formula & symmetry & case & theory & binding energy of a single interstitial H atom [eV] & relaxation volume Ω$_{rel}$ of an interstitial hydrogen atom [Å³] & change in total magnetization of the cell upon insertion of one H atom [Bohr magnetons] \\
\hline
SrLaAl$_6$ & No. 129 & H interstitial (H$_{\mathrm{i}}$) & DFT-r2SCAN & 0.68 & -1.7 & 1.18 \\
Hf6Co7Ga16 & Fm-3m & interstitial H & DFT-r2SCAN & 0.61 & -2.2 & -2.42 \\
Y$_2$AcPd & No. 62 & H interstitial (H$_{\mathrm{i}}$) & DFT-r2SCAN & 1.00 & 1.8 & -0.70 \\
TiCuAl$_4$ & No. 129 & H interstitial (H$_{\mathrm{i}}$) & DFT-r2SCAN & -0.52 & 1.8 & 0.00 \\